Calculated properties

Task: estimate the HSE06 on r2SCAN geometries (VASP) result for Al-site Mg at the (111) ISF in aluminum nitride (F-43m, #216) (net charge -1 e) (remark: not checked against measurements; uncertain by about 0.02 eV from the potential step across the fault).
Answer: dopant segregation energy at the site closest to the fault plane, taken from the side of the polar fault with the lower dopant energy, negative values meaning segregation is favored 0.257 eV and dopant segregation energy at the most favorable site near the fault, taken from the side of the polar fault with the lower dopant energy, negative values meaning segregation is favored -0.022 eV

Task: estimate the r2SCAN meta-GGA result for wurtzite Al0.75Sc0.25N with oxygen substituted on 6.25% of anion sites and a compensating cation-vacancy concentration of 2.08% of cation sites (film orientation (0001), biaxial strain +3%, one Al35Sc12N45O3 SQS, switching path: uniform, via layered hexagonal).
Answer: ½ΔP on switching, c-axis component 95.5 μC cm⁻²

Task: estimate the r2SCAN on r2SCAN+rVV10 geometries result for an O atom (bonded to H and C, and to La of the surface; donating an H bond to O) of intact adsorbed MeOH on clean hexagonal La2O3(0001) (adsorbed at an areal density of 0.83/nm²) (remark: at best metastable, as a reacted form is lower).
Answer: Bader atomic charge q(O) in the electronic ground state -1.25 e

Q: What does optB88-vdW//rev-vdW-DF2 give for MoO2Br2 adsorbed on Mo(321) precovered with 7.2 CO per nm² (1.11 nm² cell) (remark: the same calculation in rev-vdW-DF2 missed its lab check on clean surfaces; the layer rearranges into a higher form than its reference, and a lower one may exist; it may split as it lands)?
A: The Ead (negative = bound) is -4.66 eV.

Task: estimate the harmonic transition-state theory on optB88-vdW//rev-vdW-DF2 result for the reaction Al(Me-amd)(CH3)2* → Al(Me-amd)(CH3)* + CH3* on Al-terminated NiAl(100) (Me-amd: N,N'-dimethylacetamidinate) (remark: the same calculation in rev-vdW-DF2 missed its lab check on barriers; close to its periodic image, so may depend on the cell's size).
Answer: 200 °C forward rate constant, log10(k/s⁻¹) 7.9, 300 °C forward rate constant, log10(k/s⁻¹) 8.9, 400 °C forward rate constant, log10(k/s⁻¹) 9.5, log10 of the reverse reaction rate per site in s⁻¹ at unit coverages and 300 °C 2.5 and log₁₀ of the surface reaction probability per collision from the gas phase at 300 °C 0.0

Q: What does G0W0@ωB97X-D3(BJ)//ωB97X-D3(BJ) give for gaseous SeCl(NEtMe) (name: chloro(ethylmethylamido)selenium)?
A: The binding energy of occupied level 1 counted down from the HOMO, degenerate levels counted once is 8.8 eV, the binding energy of occupied level 2 counted down from the HOMO, degenerate levels counted once is 9.6 eV, the binding energy of occupied level 3 counted down from the HOMO, degenerate levels counted once is 11.2 eV, the binding energy of occupied level 4 counted down from the HOMO, degenerate levels counted once is 11.9 eV, the binding energy of occupied level 5 counted down from the HOMO, degenerate levels counted once is 12.5 eV and the binding energy of occupied level 6 counted down from the HOMO, degenerate levels counted once is 13.1 eV.

Task: estimate the binary-encounter-Bethe (BEB) theory on G0W0 levels//ωB97X-D3(BJ) result for gaseous PtF2 (name: platinum difluoride) (remark: not checked against measurements).
Answer: maximum total electron-impact ionization cross section 7.94 Å² and electron energy at the ionization cross section maximum 98 eV

Task: estimate the PBEsol on HSE06 geometries result for Si-site Tc in alpha-quartz silica (P3_221, #154) (charge -1, spin 2, about C2 symmetry, nucleus: O with 1 Si at 1.58 Å and 1 Tc at 1.96 Å, 1.96 Å from the atom with the most spin, mean of 2 alike).
Answer: ¹⁷O isotropic hyperfine coupling constant -6.22 MHz, A_dip(¹⁷O) (A∥ = A_iso + 2A_dip) -2.35 MHz, e²qQ/h for ¹⁷O -3.39 MHz and ∫(ρ↑ − ρ↓) dV over the atom's Voronoi cell 0.185 electrons

Q: What does DD-RSH-CAM give for O-site B in zircon-type ZrSiO4 (remark: the carriers may be the host's own; a charge may not be stable)?
A: The (3-/2-) charge transition level above the VBM is 6.92 eV and the (3-/2-) charge transition level below the CBM is 1.07 eV.

Task: estimate the rev-vdW-DF2//r2SCAN+rVV10 result for the ligand transfer F* + Al(CH3)3 → CH3* + AlF(CH3)2, which hands CH3 to a top Hf atom (originally bonded to 5 F and 3 O) on fluorinated (-111)-oriented slab of monoclinic HfO2 with 18.3 × 10¹⁴ fluorine atoms per cm² (in-plane supercell area: 1.31 nm2) (remark: r2SCAN+rVV10 missed its lab check on barriers; a higher saddle may lie on the way; a more strongly bound state lies off this path; the starting site has a lower form; the surface is metastable, as it has a lower form).
Answer: largest cumulative energy rise from any state to a later one on the reaction and desorption pathway 1.41 eV

Q: What does r2SCAN with HSE06 band edges + a polaron self-interaction correction give for Zn on Al's site in MgAl2O4 spinel (Fd-3m) (remark: may be too deep; the host's gap may be too narrow; this method missed its lab check)?
A: The (-/0) charge transition level above the VBM is 2.46 eV and the (-/0) charge transition level below the CBM is 4.72 eV.

Task: estimate the r2SCAN meta-GGA result for the F-vacancy pair (F_{i}–Va_{Si}) in 4H-silicon carbide (P6_3mc, #186) (4H host, defect with charge -2 and Cs point-group symmetry).
Answer: fluorine–carbon bond distance in the defect center 1.425 angstrom and net μ_spin 1 μB

Task: estimate the rev-vdW-DF2 result for the reaction SiH3N(CH3)2* → N(CH3)2* + SiH3* on Si-terminated PtSi(011) (axes b < a < c) precovered with 3.8 CH3 per nm² (periodic surface cell of 1.58 square nanometres).
Answer: nitrogen-silicon distance in the activated complex (bond being broken) 2.03 angstrom, absolute value of the transition-state imaginary frequency, frozen slab 191 cm⁻¹, q_Bader(ads) at the TS -0.25 e and E_ZPE(TS) − E_ZPE(IS) -0.02 eV

Task: estimate the optB86b-vdW on r2SCAN geometries result for Y diffusion by exchange with a vacancy in vanadium nitride (P-6m2, #187) (occupying the V lattice site, associated with a missing V atom) (remark: not checked against measurements; a structure wasn't relaxed in its final electronic state; activation energies built on it missed their lab check).
Answer: migration barrier within the (001) plane 2.95 eV, upper bound on the 3D migration barrier 3.30 eV and maximum saddle-point energy of the dopant-moving jumps, with the lowest dopant–vacancy pair as zero 1.19 eV

Q: What does r2SCAN+rVV10//rev-vdW-DF2 give for an atom of hydrogen bound to the aluminum-terminated (100) face of RuAl already covered with 5.6 iodine atoms per square nanometer (periodic surface cell of 1.07 square nanometres) (remark: the same calculation in rev-vdW-DF2 missed its lab check on clean surfaces)?
A: The E_form (ref. H2(g)) is -0.33 eV and the adsorption energy penalty vs. the clean surface (positive = weaker binding) is -0.23 eV.

Q: What does r2SCAN meta-GGA give for an Co atom inserted into amorphous AlN (averaged over cells with only the lowest-energy site of each counted) (remark: not checked against measurements; a learned potential made the glass; an electronic state is unsure; charge or spin leaves the guest in some cells; inside a band)?
A: The (2+/3+) charge transition level above the VBM is -0.29 eV.

Q: What does LAK on r2SCAN geometries give for an In atom (bonded to 5 O and 1 H; to 6 O without the defect; 1.91 Å from the defect) at an O vacancy with one H 3.6 Å away (charge -1; as H on metal; the missing O was bonded to 2 In and 1 Zn; the metals nearest to the vacant site are In at 1.6 Å, In at 2.1 Å, In at 2.2 Å, Zn at 2.6 Å and Zn at 3.1 Å) in amorphous In-Ga-Zn oxide (In:Ga:Zn = 3:1:1) (remark: such values missed their lab check, which had only other elements; a learned potential made the glass; it may ionize in a larger cell; metals trap two of the electrons, and in HSE06 such forms are almost never as stable as charge +1)?
A: The C_Q (e²qQ/h) of ¹¹⁵In is 285 MHz.

Q: What does BEEF-vdW on rev-vdW-DF2 geometries give for an ordered monolayer of the phosphonic acid C18H39O3P (R-PO(OH)2 → RPO3H* + ½ H2, R = octadecyl) on clean Rh(111) single-crystal surface (2-molecule cell, 4.6 molecules/nm²) (remark: this kind of calculation missed its lab check; such changes were mostly too negative)?
A: The work-function modification Δϕ due to the coating is -1.30 eV.

Q: What does rev-vdW-DF2 give for the reaction NiH(tmeda)Cl* → Ni(tmeda)Cl* + H* on Al-terminated Ni2Al3(10-11) (tmeda: tetramethylethylenediamine)?
A: The nickel-hydrogen distance in the activated complex (bond being broken) is 2.88 angstrom, the absolute value of the transition-state imaginary frequency, frozen slab is 447 cm⁻¹, the q_Bader(ads) at the TS is -2.89 e and the E_ZPE(TS) − E_ZPE(IS) is -0.07 eV.

Q: What does r2SCAN-D4/SMD//B3LYP-D4 give for aqueous-phase Ge–O bond scission by F⁻ in the Ge(OH)3-OSiH3 model cluster for the oxide of SiGe (1 further explicit water, etchant at 1 mol/L, associative path) (remark: this method missed its lab check; the change with temperature is unreliable; with so few waters the barrier may be far off)?
A: The log10 of the Eyring rate constant per bond (s⁻¹) at 80 °C and 1 M etchant is 4.8.

Q: What does HISS give for a regular Si-Si bond with added H and OH near the interface of SiO2 on Si(001) (model 3) (1.6 Å deep in Si, measured from interface 1) (remark: one site in one model; a lower structure may be missing; its depth differs with its charge; not checked against measurements)?
A: The passivation reaction energy (negative if exothermic) exchanging atoms with H2 molecules and O2 molecules at a Fermi level at mid-gap of Si is -2.97 eV and the passivation reaction energy (negative if exothermic) from H2O (Fermi level at mid-gap of Si) is -0.21 eV.

Q: What does ωB97M-V/SMD//B3LYP-D4 give for the aqueous oxidation of the Si-Si bond of Si(OH)2-Si on an edge of a ten-atom cage cut from silicon and capped with H, as on a (100) face (a cluster model of silicon) by H2O2 with NH3 (3 further explicit waters, etchant at 1 mol/L, its parts already together, multistep oxidation) (remark: this method missed its lab check)?
A: The gas-phase ΔEel part of the activation Gibbs energy at 25 °C is -16.4 kJ mol⁻¹, the solvation part of ΔG_act (continuum model, T = 25 °C) is -16.0 kJ mol⁻¹, the ZPE part of the Gibbs barrier (25 °C) is 14.2 kJ mol⁻¹, the ΔH_therm contribution to ΔG‡(25 °C) is -3.5 kJ mol⁻¹ and the −TΔS contribution to ΔG‡ at 25 °C is 67.2 kJ mol⁻¹.

Task: estimate the HSE06 on r2SCAN geometries result for an O atom (bonded to 3 In and 1 Zn; 3.12 Å from the defect) at an O vacancy holding two H (charge +2; as one H on metal and a hydroxyl; the missing O was bonded to 3 In and 1 Zn; nearest metals Zn at 1.8 Å, In at 2.2 Å, In at 2.3 Å, In at 2.8 Å and In at 3.0 Å) in amorphous In-Zn-O with In:Zn = 1:1 (remark: such values missed their lab check; a learned potential made the glass).
Answer: nuclear quadrupole coupling constant C_Q of ¹⁷O -3.38 MHz

Task: estimate the DFT-LDA result for TiO2:In,Ta (rutile, 1 In_Ti + 1 Ta_Ti in 16 f.u.) (most stable configuration found, fully relaxed cell, monoclinic Cm, parent rutile axes with a ≤ b, monodomain, constant strain, T = 0 K) (remark: the same calculation in r2SCAN+rVV10 missed its lab check; the rutile cell can't hold a distortion that may lower it; functionals disagree on how polar it is; the cell is polar, so this may be a frozen ferroelectric's response; undoped rutile TiO2 comes out much too soft).
Answer: min. principal dielectric constant (static) 226, intermediate principal static relative permittivity 229 and largest eigenvalue of the static dielectric tensor 1020